{"formula": "La3LuCo4Sn2", "sg": "Amm2", "case": "at 3 GPa", "xc": "BEEF-vdW", "electronic DOS in a window of about ±0.2 eV centered on the Fermi energy [states/eV per atom]": 0.945, "spin polarization near the Fermi level [%]": -20.46, "largest atomic spin magnetic moment [μB]": 0.686}
{"formula": "Ni3N2", "sg": "R-3c", "xc": "r²SCAN", "volume [A^3/atom]": 9.3}
{"formula": "Nb4W2CoPt", "sg": "R-3m", "xc": "HSE", "remark": "doubtful: it includes the strain energy of another functional's geometry", "ΔH_f [eV/atom]": -0.16}
{"formula": "Pb2Mg6Se4Te3S", "sg": "Fmm2", "xc": "GGA-PBEsol", "volume [A^3/atom]": 30.9}
{"formula": "C4H10F4PbS2", "sg": "P21/c", "xc": "rVV10", "remark": "doubtful", "CBM effective mass [mₑ]": 3.87}
{"formula": "NbMoS4", "case": "sheet", "xc": "GGA-PBEsol", "electronic DOS in a window of about ±0.2 eV centered on the Fermi energy [states/eV per atom]": 0.524}
{"formula": "MgSn2PbTe4", "sg": "P2/m", "xc": "GGA-PBEsol", "average nearest-neighbor distance at the 6-coordinate Pb site [Å]": 3.163}
{"formula": "Ba3MgTa2S9", "sg": "P-3m1", "xc": "GGA-PBEsol", "volume [A^3/atom]": 23.0}
{"formula": "CaWO3", "sg": "P21/c", "xc": "GGA-PBEsol", "ΔH_f [eV/atom]": -2.24}
{"formula": "α′-Ag3In", "sg": "Pm-3m", "case": "+2.4% uniaxial strain along [110], other dimensions held", "xc": "vdW-DF-cx", "calculated band-gap energy [eV]": 0.00}
{"formula": "Mo3Rh4Co", "sg": "Cmm2", "xc": "r2SCAN+rVV10", "volume [A^3/atom]": 13.9}
{"formula": "Sc2Ni2Zn", "sg": "Immm", "case": "-2.25% biaxial strain in the (010) plane", "xc": "PET-OMAD-S (machine-learned potential)", "energy relative to the unstrained structure [meV/atom]": 8.359, "mean in-plane stress (negative in compression) [GPa]": -3.891}
{"formula": "ScPd5Al4", "sg": "P4/mmm", "xc": "r2SCAN+SOC", "volume [A^3/atom]": 14.9}
{"formula": "V2Se", "sg": "P4/nmm", "xc": "PBEsol+DMFT", "max. long-lived d moment (PM state) [μB]": 0.267, "maximum instantaneous local moment of a d shell [μB]": 1.907, "quasiparticle mass enhancement 1/Z": 1.306}
{"formula": "Sr3SnS", "sg": "Pm-3m", "xc": "PBEsol+SOC", "ΔH_f [eV/atom]": -1.10}
{"formula": "Cs2GaH4F", "sg": "P4/mmm", "xc": "r2SCAN+D3(BJ)", "calculated direct band gap [eV]": 1.862}
{"formula": "Sc4GeTe3", "sg": "Pm-3m", "case": "Immm order with 50% unlike pairs", "xc": "MACE-MPA-0 (machine-learned potential)", "bulk modulus B [GPa]": 62}
{"formula": "krypton (Kr)", "sg": "Fm-3m", "case": "at 2 GPa", "expt.": "Kr (solid, Fm-3m) at ambient pressure: band gap 11.61 eV", "xc": "HSE06+D3", "calculated direct band gap [eV]": 8.852}
{"formula": "HfSb", "sg": "P63/mmc", "xc": "r²SCAN", "electronic DOS in a window of about ±0.2 eV centered on the Fermi energy [states/eV per atom]": 0.363}
{"formula": "ordered Cd0.6Zn0.4Te", "sg": "I-4m2", "xc": "TASK", "CBM effective mass [mₑ]": 0.14}
{"formula": "NbW7", "sg": "P4/mmm", "case": "at 12 GPa", "xc": "HSE", "electronic DOS in a window of about ±0.2 eV centered on the Fermi energy [states/eV per atom]": 0.316}
{"formula": "PtAuSb2", "sg": "P-3m1", "xc": "DFT-LDA", "Debye temperature from elastic constants [K]": 165.6}
{"formula": "aluminum selenide (Al2Se3)", "sg": "I41md", "xc": "HSE", "elastic stiffness constant C33 [GPa]": 46.23, "elastic stiffness constant C44 [GPa]": 19.28, "VRH Poisson's ratio": 0.241, "aggregate compressional wave velocity V_P [km s⁻¹]": 3.827, "polycrystalline transverse sound velocity [km s⁻¹]": 2.234, "Debye temperature from elastic constants [K]": 243.3}
{"formula": "Pd4CoNi4", "sg": "I4/mmm", "xc": "SevenNet-0 (machine-learned potential)", "ΔH_f [eV/atom]": 0.07}